Formula	Space group	Functional	Remark	Result	lab value
tetragonal In4GaSb5	I-4m2	r2SCAN meta-GGA	-	a 4.586 Å; c-axis lattice parameter 32.27 Å; crystallographic density D_x 5.567 g cm⁻³; mean NN distance 2.792 Å; shortest nearest-neighbor distance 2.712 Å	-
orthorhombic ZnSiO3	Ibam	PBE+D3(BJ)	doubtful: it includes the strain energy of another functional's geometry	ΔH_f -2.1 eV atom⁻¹	ZnSiO3 (phase not stated): formation enthalpy -1262 kJ/mol